Simulation summary

At the r²SCAN+D3(BJ)-ATM level, dibarium trisilicate [No. 4] (+0.75% equibiaxial strain in (001)) (remark: without LO-TO splitting) shows a top zone-centre optical mode of 1165 1/cm.